{"compound": "tetragonal Ca2AuMg", "space_group": "P4/mmm, No. 123", "system": "lattice fixed to that of Ca2AuAg", "method": "r2SCAN+SOC", "calculated VBM–CBM gap [eV]": 0.00}
{"compound": "cubic Cs2MgGeCl6", "space_group": "Fm-3m, No. 225", "method": "HSE06", "calculated VBM–CBM gap [eV]": 4.04}
{"compound": "monoclinic Cu2B2S3Se", "space_group": "C2, No. 5", "system": "+1% (001) biaxial strain", "method": "HSE06", "calculated VBM–CBM gap [eV]": 2.63}
{"compound": "cubic AcSCl", "space_group": "F-43m, No. 216", "system": "under biaxial strain of +1% in the (111) plane, other dimensions fixed", "method": "r2SCAN", "calculated VBM–CBM gap [eV]": 4.10}
{"compound": "Heusler MgNi2In", "method": "TPSS", "calculated VBM–CBM gap [eV]": 0.00}
{"compound": "Au2Al", "space_group": "I4/mcm", "system": "on the lattice of Au2In", "method": "HSEsol", "calculated VBM–CBM gap [eV]": 0.00, "expt.": "unstrained Au2Al (phase not stated): band gap = 0 eV (metallic, no gap)"}
{"compound": "Rb2Mg2AsSb", "space_group": "P4mm", "method": "WC", "calculated VBM–CBM gap [eV]": 0.97}
{"compound": "orthorhombic RuPdCuGa", "space_group": "Pmmm, No. 47", "method": "HISS", "calculated VBM–CBM gap [eV]": 0.00}
{"compound": "rhombohedral LuTlTe2", "space_group": "R-3m, No. 166", "method": "SCAN", "calculated VBM–CBM gap [eV]": 0.57}
{"compound": "B3 BeSe", "system": "+1% (001) biaxial strain", "method": "PBEsol", "calculated VBM–CBM gap [eV]": 2.34, "expt.": "unstrained BeSe (F-43m): band gap = 4.2 eV"}
{"compound": "tetragonal CuIn2", "space_group": "P4/mmm, No. 123", "method": "r2SCAN+rVV10", "calculated VBM–CBM gap [eV]": 0.00}
{"compound": "tetragonal Ag4CuAu3P4", "space_group": "I-42m, No. 121", "method": "HISS", "calculated VBM–CBM gap [eV]": 0.00}
{"compound": "tetragonal Li2AlBSe4", "space_group": "I-4, No. 82", "method": "HISS", "calculated VBM–CBM gap [eV]": 3.78}
{"compound": "orthorhombic BaSrHgAs2", "space_group": "Cmc2_1, No. 36", "method": "r2SCAN+D3(BJ)", "calculated VBM–CBM gap [eV]": 0.41}
{"compound": "Be2CdZn2S5", "space_group": "R3m", "system": "on the lattice of Be2CdZn2Se5", "method": "HSE06", "calculated VBM–CBM gap [eV]": 2.79}
{"compound": "tetragonal YIr2B2C", "space_group": "I4/mmm, No. 139", "method": "HSE06", "calculated VBM–CBM gap [eV]": 0.00}
{"compound": "tetragonal VRuPt2", "space_group": "P4/mmm, No. 123", "system": "lattice fixed to that of VFePt2", "method": "PBEsol", "calculated VBM–CBM gap [eV]": 0.00}
{"compound": "tetragonal ZnCdO2", "space_group": "P4/mmm, No. 123", "method": "HSEsol", "calculated VBM–CBM gap [eV]": 0.79}
{"compound": "RuIn2", "space_group": "Fddd", "method": "PBEsol+DMFT", "calculated VBM–CBM gap [eV]": 0.00}
{"compound": "HfZr2N", "space_group": "C2", "method": "HSE12s", "calculated VBM–CBM gap [eV]": 0.00}
{"compound": "tetragonal Mo4CoSi", "space_group": "I422, No. 97", "method": "PBEsol", "calculated VBM–CBM gap [eV]": 0.00}
{"compound": "rhombohedral Hg3ZnSTe3", "space_group": "R3m, No. 160", "system": "under biaxial strain of +2.4% in the (11-20) plane, other dimensions fixed", "method": "PBEsol", "calculated VBM–CBM gap [eV]": 0.00}
{"compound": "tetragonal CsAgCdTe2", "space_group": "I-4m2, No. 119", "method": "HSEsol", "calculated VBM–CBM gap [eV]": 1.68}
{"compound": "tetragonal Cs2SnClBr5", "space_group": "I4mm, No. 107", "system": "lattice fixed to that of Cs2GeClBr5", "method": "r2SCAN", "calculated VBM–CBM gap [eV]": 1.81}